Q: What does GGA-PBEsol give for GeInSbSe4 (space group I-4m2) (on the lattice of GeBiSbSe4)?
A: The ⟨dNN⟩ is 2.745 angstrom and the average In-site bond length (6 nearest neighbors) is 2.807 angstrom.

Task: estimate the GGA-PBE result for Ba2ScBiO6 (space group Amm2) (on the lattice of Ba2ScTaO6).
Answer: ⟨dNN⟩ 2.225 angstrom and average Bi-site bond length (6 nearest neighbors) 2.075 angstrom

Task: estimate the GGA-PBEsol result for ordered Ba0.5Sr0.5ZrO3 (space group P4/mmm) (+2.25% shear strain between [100] and [001]).
Answer: ⟨dNN⟩ 2.237 angstrom, minimum first-shell distance around Sr 2.850 angstrom and longest Sr bond length in the first coordination shell 2.952 angstrom

Q: What does GGA-PBE give for MnFe2Pt9 (space group P4/mmm) (on the lattice of MnFe2Ni9)?
A: The ⟨dNN⟩ is 2.508 angstrom and the average Pt-site bond length (12 nearest neighbors) is 2.511 angstrom.

Task: estimate the r²SCAN result for Mo2NbN3 (space group P-6) (on the lattice of Ta2NbN3).
Answer: ⟨dNN⟩ 2.056 angstrom and average distance from the Mo site to the atoms in its nearest-neighbour shell 2.117 angstrom

Q: What does GGA-PBEsol give for dicobalt phosphide (space group Fm-3m) (+2.25% biaxial strain in the (001) plane, other dimensions held)?
A: The ⟨dNN⟩ is 2.240 angstrom, the minimum first-shell distance around P is 2.240 angstrom and the longest P bond length in the first coordination shell is 2.240 angstrom.

Task: estimate the GGA-PBEsol result for SnSi2O6 (space group C222) (+1.6% biaxial strain in the (001) plane, other dimensions held).
Answer: ⟨dNN⟩ 1.664 angstrom, minimum first-shell distance around Sn 1.937 angstrom and longest Sn bond length in the first coordination shell 1.937 angstrom

Q: What does GGA-PBE give for BaCdOSe (space group Cmcm) (on the lattice of BaCoOSe)?
A: The ⟨dNN⟩ is 2.425 angstrom and the average Cd-site bond length (2 nearest neighbors) is 2.183 angstrom.

Task: estimate the GGA-PBEsol result for Co3Mn2S2 (space group R-3m) (-4.5% biaxial strain in the (0001) plane, other dimensions held).
Answer: ⟨dNN⟩ 2.196 angstrom, minimum first-shell distance around Mn 2.383 angstrom and longest Mn bond length in the first coordination shell 2.424 angstrom

Q: What does r²SCAN give for Pb4SnS3Se2 (space group I4mm) (+1% uniaxial strain along [100], other dimensions held)?
A: The ⟨dNN⟩ is 2.893 angstrom, the minimum first-shell distance around Sn is 2.739 angstrom and the longest Sn bond length in the first coordination shell is 3.274 angstrom.

Q: What does GGA-PBEsol give for an atomically thin sheet of TaMoSe4 (-1.2% biaxial strain in its plane)?
A: The ⟨dNN⟩ is 2.539 angstrom, the out-of-plane distance between the outermost atoms is 3.374 angstrom, the minimum first-shell distance around Ta is 2.555 angstrom and the longest Ta bond length in the first coordination shell is 2.560 angstrom.

Q: What does GGA-PBE give for B3NP2 (space group P3m1) (+1.5% uniaxial strain along [11-20], other dimensions held)?
A: The ⟨dNN⟩ is 1.778 angstrom, the minimum first-shell distance around P is 1.884 angstrom and the longest P bond length in the first coordination shell is 1.977 angstrom.